Calculated properties

* monoclinic hafnia, Na_Hf defect, spin-polarized, total moment 0 μB at charge state -1 and 1 μB at charge state -2: DD-r²SCAN (remark: one charge is never the lowest (negative U); one vibration describes it poorly; such values missed their lab check) effective phonon energy at charge -1, -1/-2 configuration coordinate 62 meV, Huang–Rhys factor on the q = -2 potential energy surface, starting from the q = -1 structure 91, effective phonon energy at charge -2, -1/-2 configuration coordinate 52 meV